Simulation summary

BEEF-vdW on rev-vdW-DF2 geometries gives an ordered monolayer of the alcohol C12H26O (R-OH → RO* + ½ H2, R = dodecyl) on clean Co(0001) single-crystal surface (5.44 molecules per nm², 2 per cell) (remark: not checked against measurements) a monolayer formation energy per molecule from the uncoated substrate and the vapor (negative values favorable) of -1.01 eV and a bare-substrate work function of 5.14 eV.
BEEF-vdW on rev-vdW-DF2 geometries gives an ordered monolayer of the carboxylic acid C11H5F17O2 (R-COOH → RCOO* + ½ H2, R = 1H,1H,2H,2H-perfluorodecyl) on bare CoSi2(111), ending in a Si-Co-Si trilayer (2.34 molecules per nm², 2 per cell) (remark: not checked against measurements) a monolayer formation energy per molecule from the uncoated substrate and the vapor (negative values favorable) of -1.54 eV and a bare-substrate work function of 5.37 eV.
rev-vdW-DF2 gives an ordered monolayer of the thiol C7H8S (R-SH → RS* + H*, R = benzyl, H* on a surface anion) on pristine (110) surface of rutile TiO2 (5.23 molecules per nm², 2 per cell) (remark: not checked against measurements; sensitive to the slab's thickness; not every molecule is bonded to the surface; protons moved, so the layer isn't quite the equation's product) a monolayer formation energy per molecule from the uncoated substrate and the vapor (negative values favorable) of -0.95 eV and a monolayer formation energy per unit area from the uncoated surface and the gas (negative if favourable) of -4.9 eV/nm².
rev-vdW-DF2 gives an ordered monolayer of the phosphonic acid C12H27O3P (R-PO(OH)2 → RPO3H* + ½ H2, R = dodecyl) on bare WC(0001), ending in W (3.42 molecules per nm², 1 per cell) (remark: not checked against measurements) a monolayer formation energy per molecule from the uncoated substrate and the vapor (negative values favorable) of -3.52 eV, a monolayer formation energy per unit area from the uncoated surface and the gas (negative if favourable) of -12.0 eV/nm² and a bare-substrate work function of 5.12 eV.
optB88-vdW on rev-vdW-DF2 geometries predicts that an ordered monolayer of the sulfonic acid C12H26O3S (R-SO3H → RSO3* + ½ H2, R = dodecyl) on bare NiAl(110) (4.33 molecules per nm², 1 per cell) (remark: not checked against measurements) has a monolayer formation energy per molecule from the uncoated substrate and the vapor (negative values favorable) of -3.35 eV.
BEEF-vdW on rev-vdW-DF2 geometries predicts that an ordered monolayer of the carboxylic acid C3H6O2 (R-COOH → RCOO* + ½ H2, R = ethyl) on unmodified RuAl (110) surface (5.32 molecules per nm², 2 per cell) (remark: not checked against measurements; r2SCAN+rVV10's magnetism here may be an artefact) has a monolayer formation energy per molecule from the uncoated substrate and the vapor (negative values favorable) of -1.15 eV and a bare-substrate work function of 4.91 eV.
r²SCAN+rVV10 on rev-vdW-DF2 geometries gives an ordered monolayer of the phosphonic acid C4H11O3P (R-PO(OH)2 → RPO3H* + ½ H2, R = butyl) on clean Nb(110) single-crystal surface (4.34 molecules per nm², 1 per cell) (remark: not checked against measurements) a monolayer formation energy per molecule from the uncoated substrate and the vapor (negative values favorable) of -3.60 eV and a bare-substrate work function of 4.68 eV.
BEEF-vdW on rev-vdW-DF2 geometries gives an ordered monolayer of the carboxylic acid C5H10O2 (R-COOH → RCOO* + ½ H2, R = butyl) on bare β-Mo2N(001) (5.54 molecules per nm², 1 per cell) (remark: not checked against measurements; r2SCAN+rVV10's magnetism here may be an artefact; the uncoated surface has a lower, rebuilt form) a monolayer formation energy per molecule from the uncoated substrate and the vapor (negative values favorable) of -2.26 eV.
rev-vdW-DF2 predicts that an ordered monolayer of the silanetriol C6H8O3Si (O-H* + R-Si(OH)3 → O-Si(OH)2R* + H2O, R = phenyl) on hydroxylated monoclinic ZrO2(-111), with 4.5 bridging OH per nm² (4.51 molecules per nm², 2 per cell) (remark: not checked against measurements; the silanes aren't cross-linked; includes a rearrangement of the surface) has a monolayer formation energy per molecule from the uncoated substrate and the vapor (negative values favorable) of -1.33 eV and a monolayer formation energy per unit area from the uncoated surface and the gas (negative if favourable) of -6.0 eV/nm².
BEEF-vdW on rev-vdW-DF2 geometries gives an ordered monolayer of the phosphonic acid C2H7O3P (R-PO(OH)2 → RPO3H* + ½ H2, R = ethyl) on bare Pt(111) (4.28 molecules per nm², 2 per cell) (remark: not checked against measurements) a monolayer formation energy per molecule from the uncoated substrate and the vapor (negative values favorable) of -0.39 eV and a bare-substrate work function of 5.92 eV.
rev-vdW-DF2 gives an ordered monolayer of the amine C18H39N (R-NH2 → RNH2*, R = octadecyl) on bare Ru(0001) (4.54 molecules per nm², 2 per cell) (remark: not checked against measurements) a monolayer formation energy per molecule from the uncoated substrate and the vapor (negative values favorable) of -2.46 eV, a monolayer formation energy per unit area from the uncoated surface and the gas (negative if favourable) of -11.2 eV/nm² and a bare-substrate work function of 5.37 eV.
BEEF-vdW on rev-vdW-DF2 geometries gives an ordered monolayer of the amine C4H11N (R-NH2 → RNH2*, R = butyl) on bare β-Ga2O3(010) (1.46 molecules per nm², 1 per cell) (remark: not checked against measurements; the uncoated surface has a lower, rebuilt form) a monolayer formation energy per molecule from the uncoated substrate and the vapor (negative values favorable) of -1.95 eV.